When AlCd₅Ag₄ (#123) is calculated with DFT-PBEsol, the calculated band gap is 0.00 eV.